formula, symmetry, case, functional, remark, change in the work function from the clean surface's [eV]
copper, Fm-3m, "foreign Ge atom on the (111) crystal face, substitutional Ge on a first-layer Cu site at the base of the {100}-microfaceted (A) step of unreconstructed (557), terrace width 12.4 Å, Ge spacing 7.6 Å along the step", PBEsol, converged only to about 0.04 eV, 0.05
iridium, Fm-3m, "foreign W atom on the (111) crystal face, surface: vicinal (332) (unreconstructed), step: B (close-packed, triangular microfacet), terrace width: 12.5 Å, coverage: 1 W/8.1 Å of step, configuration: step-attached adatom", PBEsol, converged only to about 0.04 eV, -0.30